## Fr₂NaYbF₆ in Fm3̄m
DFT (r2SCAN) results
nearest neighbours (Yb–F): 2.15 Å
nearest neighbours (Na–F): 2.40 Å
nearest neighbours (Fr–F): 3.22 Å

## C14H13N3O7Zn in P-1
r²SCAN+rVV10 results
nearest neighbours (N–Zn): 2.04 Å

## V₃Co₂₀B₆ in Fm3̄m
DFT (r2SCAN) results
nearest neighbours (Co–B): 2.06 Å
nearest neighbours (V–Co): 2.34 Å

## Ta2VW3 in P4/mmm
DFT (r2SCAN) results
nearest neighbours (V–W): 2.70 Å
nearest neighbours (Ta–W): 2.77 Å